* InGa2AlSb4 (Cm): PBE B_0 43 GPa